Simulation summary

## MoN on AlP(110)
r2SCAN with HSE06 band edges results
remark: this method failed a lab check: a barrier's change between two contacts on one III–V crystal; this method failed a lab check: a barrier's change between two nitrides or other such compounds on Si or Ge
electron barrier: 0.77 eV
hole barrier: 1.49 eV

## Fm-3m LiI(100) covered by P4_2/mnm MoO2(100)
r2SCAN+rVV10 with HSE06 band edges results
remark: this method failed a lab check: a barrier's change between two metals on one substrate
electron barrier: 4.91 eV
hole barrier: 0.05 eV

## zircon-structured YVO4(110)/Ru(0001) interface
r2SCAN+rVV10 with HSE06 band edges results
electron barrier: 0.59 eV

## Zr5Si3 in contact with diamond(111)
r2SCAN with HSE06 band edges results
remark: this method failed its lab check
electron barrier: 3.94 eV
hole barrier: 1.36 eV

## NiSi in contact with Si(110), with Pd segregated at the interface
r2SCAN with HSE06 band edges results
remark: this method failed its lab check
electron barrier: 0.55 eV
hole barrier: 0.57 eV

## Sr in contact with CdS(000-1)
r2SCAN with HSE06 band edges results
remark: this method failed a lab check: a barrier's change between two contacts on one III–V crystal; this method failed a lab check: a barrier's change between two nitrides or other such compounds on Si or Ge
electron barrier: -0.53 eV
hole barrier: 2.69 eV

## interface between Lu2Zr2O7 and SiGe
r2SCAN with hybrid band edges results
remark: a learned potential made the glass; this method failed its lab check
electron barrier: 2.185 eV
hole barrier: 2.782 eV

## P-3m1 Sb2Te(0001) on R-3m KLuS2(10-11)
r2SCAN+rVV10 with HSE06 band edges results
remark: this method failed a lab check: a barrier's change between two metals on one substrate
electron barrier: 1.72 eV
hole barrier: 1.56 eV